First-principles data

compound & functional & metal–substrate distance [Å] \\
\hline
TiN(001) on HfO2(110) (polar orthorhombic hafnia structure) & r2SCAN+rVV10 & 1.98 \\